DFT results

Crystal & Symmetry & Case & Functional & Remark & Result \\
\hline
ordered Si0.4Ge0.6 & R3m, no. 160 & 6 GPa & HSE & - & lattice constant a 3.860 Å; length of lattice vector c 47.19 Å; mass per unit volume 4.483 g/cc; average nearest-neighbour interatomic distance 2.349 Å; shortest Ge–neighbor distance in the first coordination shell 2.353 Å; distance from Ge to its farthest first-shell neighbor 2.405 Å \\
In4HgTe3 & Fmmm & - & LDA & doubtful: it includes the strain energy of another functional's geometry & total energy with respect to the P2/c-ordered phase 48.27 meV/atom \\
vanadium tin selenide (VSn2Se6) & C2/m, no. 12 & - & N12-SX & - & theoretical E_g 0.0 eV \\
cadmium mercury zinc telluride (CdHgZn2Te4) & Pm, no. 6 & (001) in-plane biaxial strain of +2.4% & Stillinger-Weber (force field) & - & volume per atom 32 A^3/atom \\
cesium telluride (Cs2Te5) & C2/m, no. 12 & - & revTPSS & - & volume per atom 43 A^3/atom \\
Sn2Pb3SSe4 & R3m, no. 160 & (0001) in-plane biaxial strain of -1.5% & GGA-PBEsol & - & theoretical E_g 0.0 eV \\
ordered Hf0.5Zr0.5S & Pmma, no. 51 & - & GGA-PBEsol & - & density of electronic states g(E) within roughly 0.2 eV on either side of the Fermi level 0.366 states/eV per atom \\
Ti3SiB & Cmcm, no. 63 & 2 GPa & HSEsol & - & volume per atom 14 A^3/atom \\
cadmium tungsten vanadium nitride (Cd2WVN4) & P-6m2, no. 187 & - & AM05 & - & volume per atom 11 A^3/atom \\
AlGa2B2P5 & R3m, no. 160 & +2% uniaxial deformation along [0001] & r²SCAN & - & volume per atom 17 A^3/atom \\
PbAt2 & R-3m, no. 166 & - & TASK & - & theoretical smallest valence-to-conduction band gap at the same k-point 2.838 eV \\
intermetallic MoAl5 & R32, no. 155 & - & MACE-MPA-0 (machine-learned potential) & - & E_f -0.2 eV per atom \\